Simulation summary

## amorphous Si₀.₅₅Ge₀.₃₄Ca₀.₁₁O₁.₈₉
r2SCAN+rVV10 results
remark: a learned potential made the glass
high-frequency dielectric constant: 2.45
ε(0): 5.52

## amorphous iron-silicon-boron (81 at.% Fe, 5 at.% Si and 14 at.% B)
DFT-r2SCAN results
remark: a learned potential made the glass
harmonic phonon specific heat at 500 K: 0.491 J/g·K
harmonic phonon specific heat at 600 K: 0.499 J/g·K